DFT results

TaPd6Te in P4/mmm, neutral Pd-on-Te antisite, 32-atom cell | PBEsol | electronic DOS in a window of about ±0.4 eV centered on the Fermi energy: 0.493 states/eV per atom
triclinic Mg5Pd4In4 in #2, neutral magnesium vacancy defect (Vac_Mg) (site 1 of 2), 26 atoms per supercell | r2SCAN (remark: doubtful) | electronic DOS in a window of about ±0.4 eV centered on the Fermi energy: 0.292 states/eV per atom
monoclinic V3WRh8 in #12 | PBEsol (remark: doubtful: it relaxed to a cell whose proportions differ from the given one's by over 8%) | electronic DOS in a window of about ±0.4 eV centered on the Fermi energy: 1.061 states/eV per atom | VRH shear modulus G: 116.7 GPa | E_VRH: 305.8 GPa | highest Γ-point phonon frequency of the simulation cell: 297.5 cm⁻¹ | E_mix (ref. WRh2 and VRh2, both I4/mmm): 1.217 meV per atom | Poisson's ratio (Voigt–Reuss–Hill average): 0.310
rhombohedral Ni3Cu3Al2 in #160, silver incorporated on the copper sublattice (Ag_Cu) (next to 4 Al, 1 Cu and 3 Ni), substitution level 1/12 | HSE06 | electronic DOS in a window of about ±0.4 eV centered on the Fermi energy: 0.358 states/eV per atom
hexagonal KCrO2 (potassium chromite) in #194 | HSEsol (remark: not the ground state) | maximum site-projected spin moment: 2.662 Bohr magnetons
cubic V15Pt in #221, neutral vanadium vacancy defect (Va_V) (site 1 of 4), 32 atoms per supercell | r2SCAN | mean outward displacement of first-shell atoms from the defect site: -0.177 Å | largest atomic shift in the host crystal: 0.177 Å
monoclinic Cu2C2N2TeS in #6 | r2SCAN | atomic volume: 20.0 A^3/atom
monoclinic CaP2O4H4 in #15, fluorine incorporated on the oxygen sublattice (F_O) (2-fold site), substitution level 1/16 | DD-RSH-CAM | calculated energy separation between the highest filled and lowest empty states: 5.266 eV | total magnetization of the cell: 1 Bohr magnetons | maximum site-projected spin moment: 0.243 Bohr magnetons